{"formula": "SmBiW2O9", "sg": "Pnma, orthorhombic", "xc": "BEEF-vdW", "remark": "4f levels left out", "calculated band gap [eV]": 3.11}
{"formula": "GaP", "case": "r²SCAN-relaxed geometry", "xc": "G0W0@r2SCAN", "calculated band gap [eV]": 2.42, "experimental value": "band gap 2.26 eV (approximate)"}